Simulation summary

Within HSE06 hybrid DFT, La2Mn6Rh7RuO24 [#148] is found to have a theoretical E_gap of 2.07 eV.